DFT results

crystal; symmetry; case; theory; magnetic-ion share of the DMFT DOS at the gap edge where that share is smaller (0 if gapless or if a wide band sets the gap) [%]
Ru2FeSi; Fm-3m; double counting: fixed, kelvin: 600; PBEsol+DMFT at 600 K with a fixed double counting; 0.0